At the r²SCAN level, intermetallic Sr2Sn (Fm-3m) (temperature: 300, doping: 20) shows an electron conductivity effective mass m*_c (n = 10²⁰ cm⁻³, T = 300 K) of 0.64 m_e, an n-type N_v*K* at 300 K and a carrier density of 10²⁰ cm⁻³ of 2.7, a doping-optimised n-type power factor along the most favourable axis at 300 K for a 10 fs scattering time of 9.1 μW/(cm K²), a hole conductivity effective mass m*_c (p = 10²⁰ cm⁻³, T = 300 K) of 1.56 m_e, a complexity factor N_v*K* at a hole doping level of 10²⁰ cm⁻³ and T = 300 K of 2.7 and a p-type PF_max (best axis, 300 K, τ = 10 fs) of 17.2 μW/(cm K²). At the HSE level, Li3ScBi2 (Pn-3m) shows a calculated E_g (direct) of 1.38 eV.